{"formula": "NbMnPt6", "sg": "P4/mmm, no. 123", "xc": "r²SCAN", "average atomic basin volume of niobium from Bader analysis [Å^3]": 11.3, "average atomic basin volume of manganese from Bader analysis [Å^3]": 10.0, "average atomic basin volume of platinum from Bader analysis [Å^3]": 16.9}
{"formula": "BaRhSnGe", "sg": "P4/nmm", "xc": "r²SCAN", "average atomic basin volume of barium from Bader analysis [Å^3]": 29.2, "average atomic basin volume of rhodium from Bader analysis [Å^3]": 19.9, "average atomic basin volume of tin from Bader analysis [Å^3]": 35.9, "average atomic basin volume of germanium from Bader analysis [Å^3]": 23.5}
{"formula": "MgTiAg2", "sg": "Fm-3m, no. 225", "xc": "r²SCAN", "average atomic basin volume of magnesium from Bader analysis [Å^3]": 5.9, "average atomic basin volume of titanium from Bader analysis [Å^3]": 12.3, "average atomic basin volume of silver from Bader analysis [Å^3]": 26.0}
{"formula": "ordered Sn0.25Ge0.75Cl2", "sg": "P1, no. 1", "xc": "r2SCAN+rVV10", "average atomic basin volume of tin from Bader analysis [Å^3]": 26.0, "average atomic basin volume of germanium from Bader analysis [Å^3]": 20.7, "average atomic basin volume of chlorine from Bader analysis [Å^3]": 31.0}